DFT results

amorphous In79Zn21 oxide by r2SCAN (remark: a learned potential made the glass) => DC dielectric constant 14.905
amorphous Hf56Al44 oxide by r2SCAN (remark: a learned potential made the glass) => DC dielectric constant 15.357
a-Sn₀.₅₂In₀.₄₈O₁.₇₆ by r2SCAN (remark: a learned potential made the glass) => DC dielectric constant 14.703
amorphous Ge25In13Se62 by r2SCAN (remark: a learned potential made the glass) => DC dielectric constant 14.044
a-La₀.₇₁Si₀.₂₉O₁.₆₄₅ by r2SCAN (remark: a learned potential made the glass) => DC dielectric constant 19.002
a-Al₀.₃₄Ge₀.₃₁Si₀.₃Sr₀.₀₅O₁.₇₈ by r2SCAN (remark: a learned potential made the glass) => DC dielectric constant 6.349
a-SiLaOxNy (Si:La = 80:20, O:N = 47:53) by r2SCAN (remark: a learned potential made the glass) => DC dielectric constant 10.452
a-Ge₃₁Se₃₄Si₃₅ by r2SCAN (remark: a learned potential made the glass) => DC dielectric constant 13.030
a-HfZrOxNy (Hf:Zr = 53:47, O:N = 75:25) by r2SCAN (remark: a learned potential made the glass) => DC dielectric constant 26.656
a-YHfLaOxNy (Y:Hf:La = 39:38:23, O:N = 55:45) by r2SCAN (remark: a learned potential made the glass) => DC dielectric constant 22.007
a-Sn₀.₅₄Zn₀.₄₆O₁.₅₄ by r2SCAN (remark: a learned potential made the glass) => DC dielectric constant 14.854
amorphous Hf68Si21La11 oxide by r2SCAN (remark: a learned potential made the glass) => DC dielectric constant 17.068
amorphous Sn57Ga20In17Zn6 oxide by r2SCAN (remark: a learned potential made the glass) => DC dielectric constant 14.039
a-Si₀.₅₃Zn₀.₃₁Zr₀.₁₆O₁.₆₉ by r2SCAN (remark: a learned potential made the glass) => DC dielectric constant 8.539
a-Al₀.₉₄Hf₀.₀₆O₁.₅₃ by r2SCAN (remark: a learned potential made the glass) => DC dielectric constant 8.977
a-AlBSiOxNy (Al:B:Si = 38:37:25, O:N = 68:32) by r2SCAN (remark: a learned potential made the glass) => DC dielectric constant 6.146